DFT results

## InGaSSe (R3m)
r2SCAN results
remark: doubtful: the cell's symmetry or starting geometry may have kept it from a lower structure
mean atomic volume: 22.2 Å^3/atom

## SnTiSSe3 (P3m1), under 1.5 GPa
rVV10 results
remark: without LO-TO splitting
highest-frequency Γ mode without LO–TO splitting: 289 1/cm

## SrTe3 (P4/mbm)
PET-OMat-S (machine-learned potential) results
remark: doubtful: the cell's symmetry or starting geometry may have kept it from a lower structure
enthalpy of formation: -0.79 eV atom⁻¹

## ZnAu2La3 (P4/mmm)
PBEsol results
mean atomic volume: 25.4 Å^3/atom